Computed values

Formula & Symmetry & Case & Theory & Remark & Result \\
\hline
Hf₂IrCo₂ intermetallic & - & (100)-oriented film, around 10 Å in thickness, indices relative to the ordered structure's axes, outermost Co exchanged for Ni & DFT-HSE06 & - & average DOS within approximately ±0.2 eV of the Fermi level 0.440 states/eV per atom \\
Hf2Ni2AlSb & Fdd2 & Zr substituting for Hf, 1 in 8 & DFT-HSE06 & doubtful: it includes the strain energy of another functional's geometry & energy of substitution -0.18 eV \\
Au₄Li₂Pd intermetallic & Immm & - & DFT-PBEsol & - & atomic volume 15.5 A^3/atom \\
Y₂Ir₃Zn intermetallic & R3̄m & neutral oxygen interstitial (Oᵢ), 24-atom host supercell & DFT-PBEsol & - & average DOS within approximately ±0.4 eV of the Fermi level 0.665 states/eV per atom \\
Zr₄FeAg intermetallic & P4/mcc & - & DFT-PBEsol & - & average DOS within approximately ±0.4 eV of the Fermi level 1.222 states/eV per atom; G_H 23.34 GPa; Hill-averaged Young's modulus 65.41 GPa; elastic stiffness c11 148.5 GPa; elastic stiffness c12 120.8 GPa; elastic stiffness c13 81.56 GPa \\
V₆MnIn intermetallic & Pm3̄ & neutral vanadium on the indium site, 32 atoms per supercell, pure elements as reference & DFT-HSE06 & doubtful: it includes the strain energy of another functional's geometry & E_f -1.11 eV \\
SrIn₂Bi intermetallic & Pmmn & - & PET-OMAD-S (machine-learned potential) & doubtful: it relaxed to a cell whose proportions differ from the given one's by over 8% & atomic volume 30.3 A^3/atom \\
fluorite-type N₂U & - & (111)-oriented surface, 15.1 Å thick & DFT-r2SCAN & - & conduction band minimum below the vacuum level 4.70 eV \\
Co₂Pt₃Cu intermetallic & P4/mmm & (101)-oriented surface, 5.2 Å thick & PBEsol+SOC & - & work function φ 5.19 eV \\
Cd₈S₇Se & Pmm2 & neutral vacancy on the sulfur sublattice (V_S) (site 2 of 5), 32-atom host supercell & DFT-r2SCAN & - & average outward relaxation of the first-neighbor shell around the defect -0.382 Å; max. displacement of host atoms 0.388 Å \\
ScInF₄ (scandium indium fluoride) & P1̄ & - & DFT-HSE06 & - & calculated largest spacing between adjacent energy levels near the Fermi level 3.839 eV; calculated HOMO-LUMO gap 3.839 eV \\
La₄InCl₅ (lanthanum indium chloride) & P1̄ & neutral vacancy on the lanthanum sublattice (V_La) (next to 4 Cl and 2 In), 30 atoms per supercell, pure elements as reference & DFT-PBEsol & - & E_f 1.41 eV \\
RhAg₃Zn₄ intermetallic & P4/mmm & (110)-oriented surface, 8.6 Å thick & r²SCAN+D3(BJ)-ATM & - & work function φ 4.64 eV \\
Ge₄MoSi₄W₃ & P4mm & neutral vacancy on the germanium sublattice (V_Ge) (next to 1 Ge, 4 Si and 5 W), 48-atom host supercell & DFT-r2SCAN & - & average DOS within approximately ±0.4 eV of the Fermi level 0.232 states/eV per atom \\
CoF₂O₆S₂ & P3̄ & neutral vacancy on the fluorine sublattice (V_F), 33-atom host supercell & CAM-B3LYP & - & calculated HOMO-LUMO gap 5.856 eV; total magnetic moment per cell 8 Bohr magnetons; largest on-site spin moment 2.705 Bohr magnetons \\
WIr₈ intermetallic & I4/mmm & (001)-oriented surface, 7.7 Å thick & DFT-r2SCAN & - & average distance from each atom to its closest neighbor 2.612 Å; film thickness (nucleus to nucleus) 5.622 Å; shortest interatomic contact 2.587 Å \\